First-principles data

orthorhombic ordered Sn0.25Si0.25Ge0.5 (Pmm2), -0.8% uniaxial strain along [100] | hybrid DFT (HSE06) | E_strain: 0.609 meV atom⁻¹ | tension-positive uniaxial stress: -1.013 GPa
PbSe2 (I4/mcm), -0.75% uniaxial strain along [100] | sX-LDA | E_strain: 0.162 meV atom⁻¹ | tension-positive uniaxial stress: -0.252 GPa
monoclinic NaLiCdO2 (C2/m), +2.25% biaxial strain in the (001) plane | DFT (PBEsol) | E_strain: 4.759 meV atom⁻¹ | average in-plane stress (tensile positive): 2.520 GPa
cubic mercury(II) telluride (F-43m), -1% uniaxial strain along [111] | DFT (PBEsol) | E_strain: 0.532 meV atom⁻¹ | tension-positive uniaxial stress: -0.511 GPa
tetragonal Zn3SSe2 (I-4m2), +2.4% biaxial strain in the (001) plane, other dimensions held | Stillinger-Weber (force field) | E_strain: 12.41 meV atom⁻¹ | average in-plane stress (tensile positive): 3.665 GPa
orthorhombic CsH2I (Pmmn), +1.6% biaxial strain in the (001) plane | mBEEF | E_strain: 0.514 meV atom⁻¹ | average in-plane stress (tensile positive): 0.190 GPa
rhombohedral ordered CdBeS1.5Se0.5 (R3m), -1% uniaxial strain along [1-100] | r²SCAN+rVV10 | E_strain: 0.452 meV atom⁻¹ | tension-positive uniaxial stress: -0.719 GPa
BiTeF (P63mc), -1% biaxial strain in the (0001) plane | AM05 | E_strain: 1.379 meV atom⁻¹ | average in-plane stress (tensile positive): -0.798 GPa
3C-carborundum, +1% biaxial strain in the (111) plane | MACE-MPA-0 (machine-learned potential) | E_strain: 3.704 meV atom⁻¹ | average in-plane stress (tensile positive): 5.543 GPa
Sr2ZnTe2F2 (P-4m2), +2.4% biaxial strain in the (100) plane | TM (remark: doubtful: the cell may not be fully relaxed) | E_strain: 8.941 meV atom⁻¹
monoclinic magnesium metavanadate (C2/m), -2.4% biaxial strain in the (010) plane | DFT (PBEsol) | E_strain: 4.565 meV atom⁻¹ | average in-plane stress (tensile positive): -2.268 GPa
tetragonal InBN2 (P-4m2), +3% uniaxial strain along [001], other dimensions held | MS2 | E_strain: 11.58 meV atom⁻¹ | tension-positive uniaxial stress: 12.88 GPa
tetragonal ordered Mg0.5Hg0.5Te (P-4m2), -1% biaxial strain in the (001) plane | DFT (PBEsol) | E_strain: 0.803 meV atom⁻¹ | average in-plane stress (tensile positive): -0.383 GPa
gallium mononitride, +1.2% uniaxial strain along [11-20] | DFT (PBEsol) | E_strain: 1.401 meV atom⁻¹ | tension-positive uniaxial stress: 3.355 GPa
cubic TiRuAl2 (F-43m), +2.4% biaxial strain in the (001) plane | PET-MAD-S 1.6 (machine-learned potential) | E_strain: 7.044 meV atom⁻¹ | average in-plane stress (tensile positive): 3.588 GPa
monoclinic CsH2N (Cm), +2% biaxial strain in the (100) plane | DFT (PBEsol) | E_strain: 0.806 meV atom⁻¹ | average in-plane stress (tensile positive): 0.337 GPa
BaCu4As2 (Cmmm), +2.4% biaxial strain in the (100) plane, other dimensions held | HSE12s+SOC (remark: doubtful) | E_strain: 9.330 meV atom⁻¹
perovskite potassium metatantalate, +2.4% uniaxial strain along [001], other dimensions held | DFT (PBEsol) | E_strain: 9.474 meV atom⁻¹ | tension-positive uniaxial stress: 9.572 GPa
niobium gallium carbide MAX phase (P63/mmc), +1.5% biaxial strain in the (0001) plane | MACE-MPA-0 (machine-learned potential) | E_strain: 5.049 meV atom⁻¹ | average in-plane stress (tensile positive): 3.558 GPa
rhombohedral indium(II) sulfide (R3m), -3.6% biaxial strain in the (0001) plane | rev-vdW-DF2 | E_strain: 21.19 meV atom⁻¹ | average in-plane stress (tensile positive): -3.651 GPa
rhombohedral LiScAlBiO6 (R3), +3% uniaxial strain along [1-100], other dimensions held | DFT (PBEsol) | E_strain: 6.929 meV atom⁻¹ | tension-positive uniaxial stress: 6.577 GPa
Ag3TaSSe3 (R3m), -1.5% biaxial strain in the (0001) plane | DFT (PBEsol) | E_strain: 1.409 meV atom⁻¹ | average in-plane stress (tensile positive): -0.512 GPa
vacancy-ordered layered perovskite caesium bismuth bromide, +3% biaxial strain in the (0001) plane | rev-vdW-DF2 | E_strain: 4.841 meV atom⁻¹ | average in-plane stress (tensile positive): 0.604 GPa
tetragonal FePdCu2 (P4mm), +2% uniaxial strain along [100], other dimensions held | MACE-MPA-0 (machine-learned potential) | E_strain: 3.514 meV atom⁻¹ | tension-positive uniaxial stress: 4.195 GPa
tetragonal ordered AlP0.8Sb0.2 (I-4), -4.5% biaxial strain in the (001) plane, other dimensions held | DFT (PBEsol) | E_strain: 53.95 meV atom⁻¹ | average in-plane stress (tensile positive): -9.520 GPa
orthorhombic aluminium tetraoxycarbide (Cmc21), +2.25% uniaxial strain along [001], other dimensions held | DFT (r2SCAN) | E_strain: 4.251 meV atom⁻¹ | tension-positive uniaxial stress: 4.884 GPa
KTl2InBr4 (P2/m), -0.8% biaxial strain in the (100) plane | DFT (r2SCAN) | E_strain: 0.219 meV atom⁻¹ | average in-plane stress (tensile positive): -0.120 GPa
In6PSb5 (C222), +6.75% shear strain between [100] and [010] | DFT (r2SCAN) | E_strain: 14.67 meV atom⁻¹ | stress in shear: 2.090 GPa
Ga4PAsSb2 (Pmm2), +0.75% uniaxial strain along [010] | SevenNet-0+D3(BJ) (machine-learned potential) | E_strain: 0.234 meV atom⁻¹ | tension-positive uniaxial stress: 0.399 GPa
WC-type tungsten mononitride, +3.6% shear strain between [1-100] and [11-20] | PET-OMat-S (machine-learned potential) | E_strain: 9.092 meV atom⁻¹ | stress in shear: 7.367 GPa
trigonal rubidium tellurite (P321), -1.5% biaxial strain in the (0001) plane | PET-OMAD-S (machine-learned potential) | E_strain: 1.827 meV atom⁻¹ | average in-plane stress (tensile positive): -0.859 GPa
rhombohedral Sn2Pb3Se2Te3 (R3m), -1.6% uniaxial strain along [1-100] | MACE-MPA-0 (machine-learned potential) | E_strain: 1.014 meV atom⁻¹ | tension-positive uniaxial stress: -0.618 GPa